Within ωB97M-V//r²SCAN+rVV10, the etch step (*O)2(*S)SiF + HF(g) + NH3(g) → (*O)(*S)SiF2 + *OH + NH3(g) (HF breaking the Si-O back bond, with NH3 as the proton's relay; S in place of one of the site's O neighbours) on α-cristobalite SiO2(101) with 4.9 single silanols per nm² (1.63 nm² cell) (remark: not checked against measurements; a better way to the gas may need less; the product is barely a minimum) is found to have a desorption energy of the gaseous product of 0.49 eV.